Calculated properties

## TaN (P-62m), +3% biaxial strain in the (0001) plane, other dimensions held
r2SCAN results
calculated band gap: 0.00 eV
experiment: unstrained TaN (ε, hexagonal, P-62m): band gap 0 eV (a metal, no gap)

## manganese nickel titanium oxide (MnNiTi2O6) (R3, #146)
HSEsol results
calculated band gap: 2.64 eV

## PbSiC2 (Pmm2, #25), under 2 GPa pressure
LDA results
calculated band gap: 0.00 eV

## CoNi2Al3 intermetallic (P21/m, #11)
LDA results
calculated band gap: 0.00 eV